Calculated properties

- Si-terminated MnP-type PtSi(100) with a flat, clean surface, cut with its top layer 0.96 Å above the next (Pt) layer, primitive surface cell: r²SCAN + Boltzmann transport (remark: this method missed its lab check on pure metals) diffuseness 1 - p of electron scattering (share of drift momentum lost, 0 if specular) 0.241, added resistivity times thickness per surface of a thick film (averaged over current directions) 7.49 μΩ cm nm, added resistivity times thickness per surface of a thick film (current along [010]) 13.21 μΩ cm nm, added resistivity times thickness per surface of a thick film (current along [001]) 1.86 μΩ cm nm, diffuseness 1 - p of electron scattering (share of drift momentum lost, 0 if specular) (before relaxation) 0.320, added resistivity times thickness per surface of a thick film (if it were fully diffuse) 31.04 μΩ cm nm
- rutile (O2Ti), Cu_{Ti} center, charge -1, spin 1, about D2h symmetry, nucleus: Ti with 6 O at 1.92 to 2.00 Å, 3.54 Å from the atom with the most spin, mean of 4 alike: r²SCAN on HSE06 geometries (remark: hardly checked against measurements for such a metal; in a test radical the isotropic part was over 25% off the all-electron value) isotropic ⁴⁷Ti hyperfine coupling a -0.37 MHz, axial ⁴⁷Ti hyperfine coupling b (A∥ = a + 2b) -0.27 MHz